Calculated properties

* restructured bare (001) surface of monoclinic HfO₂ following uptake of 2.8 HCl per nm², reaction HCl(g) → HCl(surface, split or whole), 1.05 nm² slab cell: r2SCAN+rVV10 (remark: not checked against measurements) integral reaction energy at this coverage, averaged from zero coverage -2.19 eV, coverage-averaged reaction energy, 0.9 nm⁻² → this coverage -1.82 eV
* initially clean rutile SnO₂(110) with 4.7 adsorbed HCl molecules per nm², reaction HCl(g) → HCl(surface, split or whole), 1.29 nm² slab cell: RPBE//r2SCAN+rVV10 (remark: not checked against measurements; sensitive to the slab's thickness) integral reaction energy at this coverage, averaged from zero coverage -1.17 eV, coverage-averaged reaction energy, 3.1 nm⁻² → this coverage -0.73 eV
* GaN(0001), with OH on three in four of the top Ga atoms and H2O on the rest, after adsorbing 1.0 HF per nm², reaction HF(g) → HF(surface, split or whole), 1.05 nm² cell: r2SCAN+rVV10 (remark: not checked against measurements; the polar slab has an unscreened field; the starting surface has a lower form) integral reaction energy at this coverage, averaged from zero coverage -1.30 eV
* I/Pt(111) with 5.0 I atoms nm⁻² adsorbed on the originally clean surface, reaction I(g) → I(surface), 0.80 nm² slab cell: rev-vdW-DF2//r2SCAN+rVV10 (remark: r2SCAN+rVV10 missed its lab check; r2SCAN+rVV10's magnetism here may be an artefact) integral reaction energy at this coverage, averaged from zero coverage -2.76 eV
* initially clean MgO(100) with 5.7 nm⁻² of O replaced, each by 2 F, reaction O(surface) + 2 HF(g) → 2 F(surface) + H2O(g), 1.41 nm² slab cell: rev-vdW-DF2//r2SCAN+rVV10 (remark: not checked against measurements; a rebuilt layer, which a real surface needn't reach) integral reaction energy at this coverage, averaged from zero coverage -2.15 eV, coverage-averaged reaction energy, 2.8 nm⁻² → this coverage -2.30 eV
* Cl/Cu(100) with 11.8 Cl atoms nm⁻² adsorbed on the originally clean surface, reaction HCl(g) → Cl(surface) + 1/2 H2(g), 1.01 nm² slab cell: rev-vdW-DF2//r2SCAN+rVV10 (remark: r2SCAN+rVV10 missed its lab check; a rebuilt layer, which a real surface needn't reach) integral reaction energy at this coverage, averaged from zero coverage -0.73 eV
* F/Al(110) with 17.8 F atoms nm⁻² adsorbed on the originally clean surface, reaction HF(g) → F(surface) + 1/2 H2(g), 0.90 nm² slab cell: rev-vdW-DF2//r2SCAN+rVV10 (remark: r2SCAN+rVV10 missed its lab check; a rebuilt layer, which a real surface needn't reach) integral reaction energy at this coverage, averaged from zero coverage -1.90 eV
* surface of amorphous InGaZnO₄, initially clean, on which O atoms at an areal density of 0.9 nm⁻² have each been replaced with 2 Cl, reaction O(surface) + 2 HCl(g) → 2 Cl(surface) + H2O(g), 1.16 nm² slab cell: HSE06//r2SCAN+rVV10 (remark: not checked against measurements; one patch of a glass that a learned potential made) integral reaction energy at this coverage, averaged from zero coverage -2.81 eV
* Si(110):H, one H on each top Si atom, after substituting F for 4.8 H per nm², reaction H(surface) + HF(g) → F(surface) + H2(g), 1.25 nm² slab cell: HSE06//r2SCAN+rVV10 (remark: r2SCAN+rVV10 missed its lab check on metals) integral reaction energy at this coverage, averaged from zero coverage -0.80 eV, coverage-averaged reaction energy, 2.4 nm⁻² → this coverage -0.79 eV
* fluorinated α-Al₂O₃(0001), with 15.3 bridging F per nm², after replacing 2.9 O per nm² by 2 F each, reaction O(surface) + F2(g) → 2 F(surface) + 1/2 O2(g), 1.37 nm² slab cell: RPBE//r2SCAN+rVV10 (remark: not checked against measurements; a rebuilt layer, which a real surface needn't reach) integral reaction energy at this coverage, averaged from zero coverage -3.51 eV
* β-Si₃N₄(0001) slab functionalized with F (6.0 nm⁻²) and NH (6.0 nm⁻²), with HF subsequently adsorbed at 4.0 nm⁻², reaction HF(g) → HF(surface, split or whole), 1.50 nm² slab cell: r2SCAN+rVV10 (remark: not checked against measurements; a rebuilt layer, which a real surface needn't reach) integral reaction energy at this coverage, averaged from zero coverage -0.97 eV, coverage-averaged reaction energy, 2.7 nm⁻² → this coverage -0.84 eV
* initially bare wurtzite ZnO(10-10), after replacing 3.0 O per nm² by 2 Cl each, reaction O(surface) + Cl2(g) → 2 Cl(surface) + 1/2 O2(g), 1.34 nm² cell: rev-vdW-DF2//r2SCAN+rVV10 (remark: not checked against measurements; a rebuilt layer, which a real surface needn't reach) integral reaction energy at this coverage, averaged from zero coverage -1.62 eV